crystal & case & theory & remark & Hf 4f7/2 relative binding energy (substrate line set to zero) [eV] \\
\hline
hydroxylated monoclinic HfO2(-111) surface (2.3 terminal OH/nm², 2.3 bridging OH/nm²) & surface Hf atom (bonded to 6 O, and to N of the adsorbate; 1.5 Å below the adsorbate-free surface's top heavy atom; one of 2 alike) beside the adsorbed product of the step O-H* + W(NtBu)2(NMe2)2 → O-W(NtBu)2(NMe2)* + HNMe2, coverage 0.76 per nm² & PBEsol ΔSCF on r2SCAN+rVV10 geometries & its lab check passed, but had no case like this; the product may have lower forms; less sure for a transition metal in a compound & 0.00 \\